Crystal	Space group	Case	Theory	Remark	Result
MgBeHg2Te4	P3m1, No. 156	-	r2SCAN meta-GGA	-	electron effective mass 0.07 m_e
Hf3ZrO8	I-42m, No. 121	+2% biaxial strain in the (001) plane, other dimensions held	r2SCAN meta-GGA	-	lowest optical phonon at the zone centre (negative if imaginary) -52.36 cm⁻¹; mean electronic relative permittivity 4.823; long-wavelength refractive index (mean over directions) 2.196; birefringence (extraordinary less ordinary index) -0.156
K2InBr4Cl	I4mm, No. 107	-	PET-OMat-S (machine-learned potential)	without LO-TO splitting	highest zone-center phonon 302 cm-1
BeCdSeTe	P3m1, No. 156	-	DFT (PBEsol)	doubtful	mean electronic relative permittivity 7.412; long-wavelength refractive index (mean over directions) 2.723